First-principles data

We ran r²SCAN+U on tetragonal ZrWO4 in #141 and found that its thermal-conductivity-weighted median phonon mean free path Λ_50 at 300 K (Boltzmann transport, r2SCAN with Hubbard U) is 30.1 nm, its relative weight of four-phonon processes in the scattering of heat-conducting phonons at 300 K (r2SCAN+U Boltzmann transport) is 4.0 % and its enhancement of lattice thermal conductivity by isotopic purification at 300 K (r2SCAN+U) is 0.49 %.
We ran an independent-particle absorption spectrum (r²SCAN+rVV10, shifted to HSE06's gap) on orthorhombic BaIn2Sb4 in #62 (remark: by direct transitions alone, 0.32 eV above the indirect gap) and found that its threshold energy hν for an absorption coefficient of 1 per micron is 0.88 eV.
We ran r2SCAN on rhombohedral Ba3NiO4 in #161 and found that its formation energy per atom is -2.37 eV/atom.
We ran r²SCAN, Reuss's bound at 300 K on Hf3RhO in Cmcm and found that its bulk modulus (Reuss bound) at 300 K calculated with r²SCAN is 174.0 GPa.
We ran HSE06 on tetragonal AgZn2GaSe4 in #121 and found that its net magnetic moment μ is 0.00 μB per atom.
We ran r2SCAN on tetragonal ZnInGeAs3 in #122 and found that its mass density is 5.39 g/cm3, its energy relative to competing phases is 27 meV per atom and its atomisation energy per atom is 2.97 eV/atom.
We ran r2SCAN on the monoclinic Cr3Rh7(110) surface in #12 and found that its γ_surf is 2.65 J/m^2.
We ran r2SCAN on the (10-10) surface of YCo3Ga2 in P6/mmm and found that its γ_surf is 1.67 J/m^2.
We ran r²SCAN+rVV10 on trigonal In3Te2 in #164 and found that its spin polarization of the current (negative for minority spin) is 0.00 %, its r.m.s. velocity on the Fermi surface is 5.24 10⁵ m/s, its smallest principal plasma frequency is 3.16 eV, its ρλ figure of merit is 27.1 10⁻¹⁶ Ω m², its (ρλ)_min (best transport axis) is 26.4 10⁻¹⁶ Ω m² and its ρλ along the worst axis is 27.5 10⁻¹⁶ Ω m².
When InSiSe3 in R-3 is calculated with r²SCAN+rVV10, the formation energy per atom is -0.61 eV/atom.
We ran HSE06 on monoclinic InGa2Sb3 in #9 and found that its calculated band gap is 0.65 eV.
We ran r2SCAN on cubic Ta4Ni2N in #227 and found that its formation energy per atom is -0.68 eV/atom.
We ran HSE06 on orthorhombic Na4Ba3P4 in #71 and found that its formation energy per atom is -0.81 eV/atom.
When Ac2Hg5 in Cmcm is calculated with r2SCAN, the second-highest principal plasma energy divided by the highest is 1, the total solar absorptance of a smooth, flat surface is 34 %, the luminous transmittance in daylight (10 nm film) is 26 %, the plasmonic quality factor −ε_1/ε_2 at 633 nm is 0.59, the R(633 nm) is 65 % and the polarization-dependent reflectance difference (633 nm) is 11 points.
We ran r2SCAN on the triclinic YSbO4(001) surface in #2 and found that its γ_surf is 1.17 J/m^2.
We ran r²SCAN+rVV10 on KV2Te3 in P21/m and found that its calculated minimum direct band gap is 0.20 eV.